| Compound | Symmetry | Method | Result |
|---|---|---|---|
| Cu5Ta2S8 | I-4m2 | r²SCAN+rVV10 | formation energy -0.7 eV per atom |
| YRu2P2 | I4/mmm | DFT-r2SCAN | bulk modulus 171 GPa |